With BEEF-vdW, we obtain for tetragonal Mn2Au3Cu intermetallic [P4/mmm] a net magnetic moment of 0.00 μB per atom.
Calculations on MnCo2Pb3 [Cmmm] with HSEsol yield a net magnetic moment of 1.26 μB per atom.